MS1 run on ScTi2N2 in Immm, (010) surface, 4.1 Å film finished: calculated bandgap = 0.00 eV
HSEsol run on Ca6ZnAl in I4/mmm, (100) surface, 5.3 Å film finished: calculated bandgap = 0.00 eV
OFR2 run on Mg2Au3Bi in P4/mmm, (101) surface, 15.8 Å film finished: calculated bandgap = 0.00 eV
HISS run on TaRh2 in C2/m finished: calculated bandgap = 0.00 eV
HSE06 run on cubic perovskite SrSnO3 finished: calculated bandgap = 3.16 eV [measured: SrSnO3 (perovskite, Pnma): optical gap 4.06 eV]
WC run on NbAu2Zn3 in P4/mmm finished: calculated bandgap = 0.00 eV
PBEsol run on YAgSe2 in P-421m, (001) surface, 12.8 Å film finished: calculated bandgap = 1.59 eV
HSE06 run on PtPdAgB in R3m, (11-20) surface, 6.1 Å film finished: calculated bandgap = 0.00 eV
optB88-vdW run on Y2Au2Bi in P4/mbm, (100) surface, 11.8 Å film finished: calculated bandgap = 0.00 eV
HSEsol run on SrCoNiP2 in I-4m2, (100) surface, 7.6 Å film finished: calculated bandgap = 0.00 eV
HSE06 run on Ag2Cu3F8 in C2/m finished: calculated bandgap = 3.55 eV
HSE03 run on CoCrP2 in P21/m, (001) surface, 17.3 Å film finished: calculated bandgap = 0.00 eV
HSE06 run on SrCaPd2P2 in Pmm2 finished: calculated bandgap = 0.00 eV
HSE06 run on Ba2HgAsSb in P21/m, (100) surface, 15.3 Å film finished: calculated bandgap = 0.83 eV
HSE06 run on Hf2PtGa2 in C2/m, (100) surface, 9.0 Å film finished: calculated bandgap = 0.00 eV
HSE06 run on MoNi3 in P63/mmc finished: calculated bandgap = 0.00 eV
HISS run on ScCu3Ga2 in P63/mmc finished: calculated bandgap = 0.00 eV
optB88-vdW run on Ta3Nb2Au in Cmmm finished: calculated bandgap = 0.00 eV
HSE06 run on Y2ScGe2 in P4/mbm finished: calculated bandgap = 0.00 eV
r2SCAN run on Sc3Sb2Te in C2/m, (010) surface, 12.3 Å film finished: calculated bandgap = 0.00 eV
PBEsol run on CrFe2Rh3 in Cmmm, (010) surface, 5.6 Å film (remark: doubtful) finished: calculated bandgap = 0.00 eV
LDA run on Y3Au4Ga2 in C2/m, (010) surface, 9.0 Å film finished: calculated bandgap = 0.00 eV
HSE06+D3(BJ) run on In3GaSe4 in Cm, atomically thin sheet, 2 layers finished: calculated bandgap = 1.87 eV
r2SCAN run on In6P5As in C2, (100) surface, 6.3 Å film finished: calculated bandgap = 0.84 eV